Calculated properties

r²SCAN run on amorphous InGaZnO4 (a-InGaZnO4), 11 O atoms (those within 4 Å of the defect) at an O vacancy (charge +2; the missing O was bonded to 2 Ga and 1 Zn; nearest metals Zn at 1.6 Å, Ga at 2.3 Å, Ga at 2.3 Å, Ga at 2.6 Å and Ga at 3.2 Å) (remark: not checked against measurements; a learned potential made the glass; without the cell's charged background, about 0.2 eV higher per unit of positive charge) finished: average defect-induced change in the initial-state O 1s binding energy of the same atoms = 0.19 eV